gas-phase reaction AlCpCl2 → AlCpCl + Cl by ωB97M(2)//PBE0-D3(BJ) (remark: not checked against measurements) → enthalpy change for the reaction at 298 K 471.5 kJ/mol
gas-phase ligand exchange Cu(iPr-amd) + AlH3 → CuH + AlH2(iPr-amd), iPr-amd: N,N'-diisopropylacetamidinate by r²SCAN-D4//ωB97X-D3(BJ) (remark: not checked against measurements) → molar reaction enthalpy Δ_rH at T = 298 K -154.9 kJ/mol
the gas-phase reaction SeH(NMe2) → Se + HNMe2 by ωB97M(2)//PBE0-D3(BJ) (remark: not checked against measurements) → ΔH(298 K) of reaction 131.8 kJ/mol
gas-phase reaction RuO4 + Si(CH3)(OSiH3)3 → RuO3(OSi(OSiH3)3)(CH3), second reactant: a molecular model of a methyl; surface modeled: a low-k organosilicate by PW6B95-D3(BJ)//ωB97X-D3(BJ) (remark: not checked against measurements; a species has a lower, rearranged form) → molar reaction enthalpy Δ_rH at T = 298 K -27.6 kJ/mol
gas-phase reaction In(OiPr)3 + H2S → In(OiPr)2(SH) + iPrOH by CCSD(T)//PBE0-D3(BJ) (remark: not checked against measurements) → ΔH(298 K) of reaction -50.4 kJ/mol
gas-phase reaction HN(CH3)2 → CH3NHCH2 + H by r²SCAN-D4//PBE0-D3(BJ) (remark: not checked against measurements) → enthalpy change for the reaction at 298 K 364.4 kJ/mol
gas-phase reaction HMe-amd → CH3NHC(CH3)N + CH3, HMe-amd: N,N'-dimethylacetamidine by r²SCAN+rVV10//PBE0-D3(BJ) → enthalpy change for the reaction at 298 K 294.0 kJ/mol
gas-phase reaction IrCp(CO)2 → Ir(CO)2 + Cp by rev-vdW-DF2//PBE0-D3(BJ) (remark: not checked against measurements; spin-orbit coupling is treated only roughly) → enthalpy change for the reaction at 298 K 388.9 kJ/mol
the gas-phase reaction MoOBr4 + NH3 → MoOBr3(NH2) + HBr by r²SCAN-D4//PBE0-D3(BJ) (remark: not checked against measurements) → ΔH(298 K) of reaction 34.8 kJ/mol
the gas-phase reaction Ti(N(CH3)2)2Cl2 → Ti(N(CH3)2)2Cl + Cl by ωB97M(2)//PBE0-D3(BJ) (remark: not checked against measurements) → enthalpy change for the reaction at 298 K 450.1 kJ/mol
the gas-phase abstraction TiBr4 + CH3 → TiBr3 + CH3Br by ωB97M-V//ωB97X-D3(BJ) (remark: this method missed its lab check on transition metals' reaction enthalpies) → molar reaction enthalpy Δ_rH at T = 298 K -21.1 kJ/mol, ΔG_rxn (100 °C, 1 bar) -30.7 kJ/mol, ΔG_rxn (200 °C, 1 bar) -33.1 kJ/mol, ΔG_rxn (300 °C, 1 bar) -35.2 kJ/mol, ΔG_rxn (400 °C, 1 bar) -37.3 kJ/mol
the gas-phase oxidative addition Ru(CH2CHCHCH2)(CO)2 + SiH4 → RuH(CH2CHCHCH2)(SiH3)(CO)2 by ωB97M-V//ωB97X-D3(BJ) (remark: this method missed its lab check on transition metals' reaction enthalpies; the bond is only partly broken in the product) → molar reaction enthalpy Δ_rH at T = 298 K -112.0 kJ/mol, ΔG_rxn (100 °C, 1 bar) -54.3 kJ/mol, ΔG_rxn (200 °C, 1 bar) -38.7 kJ/mol, ΔG_rxn (300 °C, 1 bar) -23.4 kJ/mol, ΔG_rxn (400 °C, 1 bar) -8.2 kJ/mol
gas-phase silylation reaction TiF₄ + Si₂H₆ → Ti(SiH₃)F₃ + SiH₃F by CCSD(T)//ωB97X-D3(BJ) (remark: not checked against measurements) → molar reaction enthalpy Δ_rH at T = 298 K 60.3 kJ/mol
gas-phase reaction PF3 → PF2 + F by r²SCAN+rVV10//PBE0-D3(BJ) → enthalpy change for the reaction at 298 K 543.6 kJ/mol
gas-phase reaction cyclo[CH2CH2CH2CHCH] → cyclo[CH2CH2CHCHCH] + H by rev-vdW-DF2//PBE0-D3(BJ) (remark: not checked against measurements) → enthalpy change for the reaction at 298 K 339.4 kJ/mol
gas-phase reaction CH3CH2SH + SiH(OSiH3)3 → H2 + Si(OSiH3)3(SCH2CH3), second reactant: a molecular model of a hydride; surface modeled: silica by ωB97M-V//ωB97X-D3(BJ) (remark: not checked against measurements) → molar reaction enthalpy Δ_rH at T = 298 K -53.6 kJ/mol, ΔG_rxn (100 °C, 1 bar) -30.4 kJ/mol, ΔG_rxn (200 °C, 1 bar) -23.7 kJ/mol, ΔG_rxn (300 °C, 1 bar) -17.2 kJ/mol, ΔG_rxn (400 °C, 1 bar) -10.8 kJ/mol
gas-phase reaction MoO2Br2 + SiH(OSiH3)3 → MoH(O)2Br + SiBr(OSiH3)3, second reactant: a molecular model of a hydride; surface modeled: silica by PBE0-D3(BJ)//ωB97X-D3(BJ) (remark: not checked against measurements) → molar reaction enthalpy Δ_rH at T = 298 K 38.2 kJ/mol
gas-phase reaction CH3NC(CH3)NCO → CH3NC(CH3)N + CO by r²SCAN-D4//PBE0-D3(BJ) (remark: not checked against measurements; a species has a lower, rearranged form) → enthalpy change for the reaction at 298 K 324.7 kJ/mol
gas-phase reaction WBr4 + H2 → WHBr3 + HBr by ωB97M(2)//PBE0-D3(BJ) (remark: not checked against measurements) → ΔH(298 K) of reaction 111.9 kJ/mol
gas-phase reaction Sn(Me-amd)2 + H2O → Sn(OH)(Me-amd) + HMe-amd, Me-amd: N,N'-dimethylacetamidinato by ωB97M(2)//PBE0-D3(BJ) (remark: not checked against measurements) → ΔH(298 K) of reaction 12.1 kJ/mol
gas-phase reaction Zr(NHEt)(NMe2)3 → Zr(NH2)(NMe2)3 + C2H4 by r²SCAN-D4//PBE0-D3(BJ) (remark: not checked against measurements) → ΔH(298 K) of reaction 71.9 kJ/mol
the gas-phase reaction Sb(tBu)3 → SbH(tBu)2 + Me2C=CH2 by CCSD(T)//PBE0-D3(BJ) (remark: not checked against measurements) → ΔH(298 K) of reaction 72.2 kJ/mol
gas-phase reaction SiCl3(CH2CH2CH3) + cyclo[CH2SiH2CH2SiH2] → SiCl2(CH2CH2CH3)(CH2SiH2CH2SiH2Cl), second reactant: a molecular model of a carbosilane ring of two Si; surface modeled: a low-k organosilicate by r²SCAN-D4//ωB97X-D3(BJ) (remark: not checked against measurements) → molar reaction enthalpy Δ_rH at T = 298 K -101.3 kJ/mol
the gas-phase reaction GaMe2(OiPr) + HF → GaMeF(OiPr) + CH4 by PBE0-D3(BJ) → ΔH(298 K) of reaction -101.7 kJ/mol, reaction entropy at 298 K and 1 bar -17 J/(mol K)